RuCoGaGe (110) [F-43m], thickness t = 4.2 Å / AM05 (remark: doubtful) / net magnetization 0.24 μB/atom
Co2TeO3Cl2 [P21/m] / N12 / net magnetization 0.75 μB/atom